Calculated properties

Calculations on the aqueous cleavage of the Ge-O bond of GeH2(SiH3)-OH (a cluster model of SiGe) by HF with H3O⁺ (3 further explicit waters, etchant at 1 mol/L, its parts already together, associative path) with r²SCAN-D4/SMD//B3LYP-D4 (remark: this method missed its lab check; rough, as its top isn't a saddle) yield an overall free-energy barrier ΔG‡ (25 °C, largest climb from the reactants or any earlier minimum) of 34.9 kJ/mol and a log10 of the Eyring rate constant per bond (s⁻¹) at 25 °C and 1 M preassociated etchant of 6.7.
Calculations on gaseous Zn(EtCp)2 (name: bis(ethylcyclopentadienyl)zinc) with ωB97M-V without VV10//ωB97X-D3(BJ) yield an electric dipole moment of 1.44 D.
With rev-vdW-DF2, we obtain for the band of the O-H stretch of OH bonded to two Al (the higher in wavenumber of 2 such; 2 modes per cell) at the reacting site before the step O-H* + SiH2Cl2 → O-SiH2Cl* + HCl on hydroxylated alpha-Al2O3 (0001) carrying 15.3 × 10¹⁴ bridging OH/cm² (lateral cell size 1.4 nm²) (remark: such values missed their lab check in r2SCAN+rVV10) an intensity-weighted average harmonic wavenumber of 3732 cm⁻¹.
Calculations on an O atom (of a hydroxyl; neighbours Zn at 2.01 Å (which has 4 O), In at 2.13 Å (6 O), In at 2.63 Å (5 O); H at 0.973 Å; 0.97 Å from the defect) at interstitial H (charge -1; as a hydroxyl; nearest metals In at 2.5 Å, Zn at 2.7 Å, In at 2.7 Å, In at 2.8 Å and In at 3.1 Å) in non-crystalline In–Ga–Zn oxide with [In]:[Ga]:[Zn] = 3:1:1 with LAK on r²SCAN geometries (remark: such values missed their lab check; a learned potential made the glass; it may ionize in a larger cell; metals trap two of the electrons, and in HSE06 such forms are almost never as stable as charge +1; includes a lasting rearrangement of the glass) yield a ¹⁷O C_Q of -6.96 MHz and an asymmetry parameter η of the electric field gradient tensor of 0.68.
Calculations on Ti(CH3CH(CH3)O)4 adsorbed on Al-terminated Al3Ti(110) with detailed balance with unit sticking on rev-vdW-DF2 (remark: this method missed its lab check on binding energies) yield a base-10 logarithm of the desorption rate constant in s⁻¹ at 200 °C of -10.1, a base-10 logarithm of the desorption rate constant in s⁻¹ at 300 °C of -4.3 and a base-10 logarithm of the desorption rate constant in s⁻¹ at 400 °C of -0.2.
Calculations on the bcc Mo(110) / one sheet of graphene / CsCl-type NiAl(110) junction (listed from the bottom up, matched at 19:26:12 surface cells, strained by up to 2.5%, each crystal's close-packed rows turned from the last one's by 5° then 8°, taking the sheet's zigzag rows) with vdW-DF-cx (remark: the same calculation in r2SCAN missed its lab check; an idealized interface) yield a work of adhesion (between the lower Mo and the graphene) of 1.43 J/m² and a work of adhesion (between the graphene and the upper NiAl) of 0.51 J/m².
With binary-encounter-Bethe (BEB) theory on Hartree-Fock orbitals with an ωB97M-V threshold, we obtain for gaseous GaH3(OH2) (name: aquatrihydridogallium) (remark: not checked against measurements) a Maxwellian-averaged ionization rate coefficient at an electron temperature of 2 eV of 2.3e-16 m³/s, a Maxwellian-averaged ionization rate coefficient at an electron temperature of 3 eV of 1.8e-15 m³/s, a Maxwellian-averaged ionization rate coefficient at an electron temperature of 5 eV of 1.1e-14 m³/s and a Maxwellian-averaged ionization rate coefficient at an electron temperature of 10 eV of 5e-14 m³/s.
Calculations on ScAlGe [Cmcm] (r²SCAN geometry, a < c < b setting) with r2SCAN meta-GGA yield a Sharvin conductance per unit area through the (001) plane of 0.333 ×10¹⁵ S/m², a Sharvin conductance per unit area through the (100) plane of 0.478 ×10¹⁵ S/m², a Sharvin conductance per unit area through the (010) plane of 0.318 ×10¹⁵ S/m², a Sharvin conductance per unit area through the (110) plane of 0.461 ×10¹⁵ S/m², a Sharvin conductance per unit area through the (101) plane of 0.433 ×10¹⁵ S/m² and a Sharvin conductance per unit area through the (011) plane of 0.339 ×10¹⁵ S/m².
With r²SCAN+rVV10, we obtain for Y-doped polar orthorhombic ZrO2 (Pca2₁) with Y on 12.5% of cation sites, compensating vacancies on 3.12% of O sites, and the dopants filling adjacent cation planes normal to b in turn (tetragonal-phase-mediated homogeneous ferroelectric switching, Zr28Y4O62 supercell, zero external stress) (remark: this method missed its lab check; the polar phase is strongly distorted; includes an atom's hop to another site; real films switch at far lower fields) an intrinsic switching field from the maximum slope of the energy path, forward of 4.9 MV/cm and an intrinsic coercive field from the maximum slope of the switching path, backward of 5.4 MV/cm.
With PBE0-D3(BJ)//ωB97X-D3(BJ), we obtain for an intermediate of the gas-phase ligand exchange Ru(Me-amd)2(CO)2 + BH3 → RuH(Me-amd)(CO)2 + BH2N(C(CH3)(NCH3))(CH3) (singlet, with both the old and the new bonds; Me-amd: N,N'-dimethylacetamidinate) (remark: not checked against measurements) a H_rel (298 K, separated reactants as zero) of -205.9 kJ/mol.
Calculations on I-substituted Rh(110) (one host atom replaced in the top layer) (off-site relaxation of I) with rev-vdW-DF2 (remark: this method missed its lab check on pure metals; metastable, as the impurity lies lower away from the site) yield a ΔE for host + HI(g) → host with I replacing one Rh + ½ H2(g) + Rh(s) of -1.74 eV and an impurity segregation energy, E(this site) − E(same site type 5.2 Å deep) of -3.94 eV.
With PBEsol on HSE06 geometries, we obtain for Cu on Zn's site next to N on O's site in wurtzite ZnO [P63mc] (charge +2, spin 1, about Cs symmetry, nucleus: Zn with 3 O at 1.95 Å and 1 N at 2.13 Å, 2.13 Å from the atom with the most spin) a ⁶⁷Zn quadrupolar coupling constant CQ of 32.6 MHz and a N↑ − N↓ in the atom's Voronoi cell of 0.044 electrons.
Calculations on Al0.75Sc0.25N (wurtzite), B content 2.08% of cation sites (no applied stress, one SQS realization with cell contents Al35Sc12BN48) with r²SCAN+rVV10 (remark: this method missed its lab check) yield an in-plane optical dielectric constant (perpendicular to c) of 4.82 and an optical dielectric constant along the c-axis of 5.04.
Calculations on gaseous TiCpF3 (name: (cyclopentadienyl)trifluorotitanium) with PBE0-D3(BJ)//ωB97X-D3(BJ) (remark: not checked against measurements) yield a vertical ionization energy of 9.90 eV, an AIE of 9.34 eV, a vertical electron affinity EA_v of 0.42 eV, an EA (adiabatic) of 1.17 eV and a VDE of the anion of 1.79 eV.
With r2SCAN meta-GGA, we obtain for a Ga atom (with a share of the trapped electrons; neighbours O at 1.82, 1.85 and 1.87 Å; nearest metal In at 2.62 Å; 1.87 Å from the defect) at an O vacancy (charge 0; the missing O was bonded to 2 In and 1 Ga; nearest metals Ga at 1.9 Å, In at 1.9 Å, In at 2.4 Å, Zn at 3.3 Å and Zn at 3.4 Å) in low-density non-crystalline InGaZnO4 (mass density 4.75 g/cm³) (remark: a learned potential made the glass; the structure isn't a minimum in HSE06) a ns(defect) − ns(no defect) within the same atom's sphere of 0.06.
With ωB97M-V//ωB97X-D3(BJ), we obtain for the gas-phase dissociative ionization e⁻ + Zr(OH) → Zr⁺ + OH + 2 e⁻ (remark: not checked against measurements; an atom's spin-orbit lowering may be too small) a thermodynamic threshold energy at 0 K of 11.74 eV.
Calculations on the reaction CH3COOH + Ge(OH)3(OSiH3) → Ge(OH)3(OC(O)(CH3)) + SiH3(OH) in aqueous solution (in pure water, 1 M undissociated molecules, continuum solvation only) with ωB97M-V/C-PCM//B3LYP-D4 (remark: checked against only a few measurements) yield a Gibbs free energy of reaction at 25 °C of 11.6 kJ/mol.
Calculations on CaAl2Si2 [P-3m1] (r2SCAN structure) with r²SCAN + Boltzmann transport with a constant mean free path (remark: this method missed its lab check; may not be converged; the bands' parts of the mean Hall coefficient nearly cancel, so unequal scattering could change even its sign; so anisotropic that a polycrystal's value can lie far from the mean) yield an apparent carrier conc. n_Hall at 295 K (from magnitude of avg. RH) of 0.540 ×10²² cm⁻³ and a Hall mobility per nm of mean free path at 295 K of 1.00 cm2/V·s.
With r²SCAN-D4//ωB97X-D3(BJ), we obtain for the gas-phase DEA reaction HfCl3Br + e⁻ → HfCl3 + Br⁻ (remark: not checked against measurements) a thermodynamic threshold energy at 0 K of 1.25 eV.
With transition-state theory on HSE06//r²SCAN+rVV10, we obtain for a single Si adatom on Si(111), with one H on each top Si atom (remark: the same calculation in r2SCAN+rVV10 missed its lab check on barriers; it has partly or wholly broken a bond of the surface; the prefactor is assumed, and may be tenfold off) a single-path hopping rate in the most favorable direction at 25 °C of 8.3e-10 s⁻¹, a single-path hopping rate in the most favorable direction at 100 °C of 2.6e-05 s⁻¹, a single-path hopping rate in the most favorable direction at 250 °C of 3.7 s⁻¹ and a single-path hopping rate in the most favorable direction at 400 °C of 2900 s⁻¹.
Calculations on substitutional zinc in niobium [Im-3m] with RPBE + defect scattering theory yield a residual resistivity per atomic percent in the dilute limit of 4.30 μΩ cm per at.%.
Calculations on the vanadium–nickel neutral-atom pair in isolation (lowest electronic state found, relative to the separated-atom limit) with scalar-relativistic PBE0 (remark: not checked against measurements) yield a two-body interaction energy at 1.1 Å separation of 35.40 eV, a two-body interaction energy at 1.2 Å separation of 20.10 eV, a two-body interaction energy at 1.3 Å separation of 11.19 eV, a two-body interaction energy at 1.4 Å separation of 6.101 eV, a two-body interaction energy at 1.5 Å separation of 3.069 eV and a two-body interaction energy at 1.6 Å separation of 1.243 eV.
With LAK on r²SCAN geometries, we obtain for an O atom (neighbours Ga at 1.89 Å (which has 5 O), In at 2.11 Å (6 O), In at 2.14 Å (5 O); 2.81 Å from the defect) at an O vacancy holding one H (charge -1; as H on metal; the missing O was bonded to 1 In and 2 Ga; nearest metals Ga at 1.9 Å, In at 2.0 Å, Ga at 2.4 Å, Ga at 3.4 Å and Ga at 3.6 Å) in amorphous ternary oxide containing indium and gallium in a mole ratio of 1 to 5 (remark: such values missed their lab check; a learned potential made the glass; metals trap two of the electrons, and in HSE06 such forms are almost never as stable as charge +1) a ¹⁷O C_Q of 3.09 MHz and an asymmetry parameter η of the electric field gradient tensor of 0.54.
Calculations on F⁻-induced Ge–Si bond scission in the SiGe model cluster GeH(OH)2-SiH3 in water (plus 3 explicit H2O, etchant conc. 1 M, proceeding associatively) with DLPNO-CCSD(T)/CBS//B3LYP-D4 plus ωB97M-V/SMD solvation (remark: this method missed its lab check) yield a complexation free energy at 25 °C (reactant complex minus separated reactants) of 27.1 kJ/mol, a Gibbs free energy change at 25 °C from the separated reactants to transition state 1 (Ge-F bond-forming step) of 51.3 kJ/mol, a Gibbs free energy of the first intermediate (adduct) relative to the separated reactants at 25 °C of 43.1 kJ/mol, a relative free energy of TS2 at 25 °C (Ge-Si cleavage, separated reactants taken as zero) of 143.1 kJ/mol, a free energy of intermediate 2, with the bond cleaved and a new group on the centre, relative to the isolated reactants at 25 °C of 133.3 kJ/mol and a ΔG(TS3, H transfer) vs. separated reactants at 25 °C of 138.1 kJ/mol.